4H-SiC [P63mc], H on C's site, site 2a at 0 0 0.19, in the growth that favours it most
functional: r²SCAN with HSE06 band edges
remark: further charges may be stable
formation energy at the VBM for charge state +3: 1.20 eV
formation energy at the VBM for charge state +2: 2.18 eV
formation energy at the VBM for charge state +1: 3.01 eV
formation energy at the VBM for charge state 0: 5.04 eV
formation energy at the VBM for charge state -1: 7.78 eV
formation energy at the VBM for charge state -2: 11.11 eV